- ZnCN₂ (space group I4̄2d): PBE net magnetic moment μ 0.0 μ_B/atom
- Ca3MgSi2O8 (space group C2/c): HSE06 net magnetic moment μ 0.0 μ_B/atom
- NbErBa₂O₆ (space group Fm3̄m): r2SCAN (remark: 4f moments left out) net magnetic moment μ 0.0 μ_B/atom
- ZnCo₂Mn₂ (space group R3̄m): r2SCAN net magnetic moment μ 2.1 μ_B/atom